CaMgSi (Pnma) by r2SCAN+rVV10 => magnetic moment per atom 0.00 μB/atom
CrAl31Bi16Sb16 (C2) by r2SCAN+rVV10 => magnetic moment per atom 0.00 μB/atom
GdInBr6 (C2) by r2SCAN+rVV10 (remark: the magnetic order is undecided) => magnetic moment per atom 0.88 μB/atom
GaSeCl (Pnnm) by r2SCAN+rVV10 => magnetic moment per atom 0.00 μB/atom
Sc5Te8 (C2/m) by r2SCAN+rVV10 => magnetic moment per atom 0.00 μB/atom
GaCo4Mn3 (I4/mmm) by r2SCAN meta-GGA => magnetic moment per atom 1.52 μB/atom
MgRbPO4 (Pnma) by r2SCAN meta-GGA => magnetic moment per atom 0.00 μB/atom
Nb4Ti3Ba2O18 (P2_1/c) by r2SCAN meta-GGA => magnetic moment per atom 0.00 μB/atom
In4Te3 (Pnnm) by HSE06 hybrid DFT => magnetic moment per atom 0.00 μB/atom
Hf3BN2 (Cmcm) by DFT (PBEsol) => magnetic moment per atom 0.00 μB/atom
Bi11Sr8PO38 (P2) by r2SCANh => magnetic moment per atom 0.00 μB/atom
Ni3Ge2O5(OH)4 (P31m) by r2SCAN+U+rVV10 (remark: the magnetic order is undecided) => magnetic moment per atom 0.33 μB/atom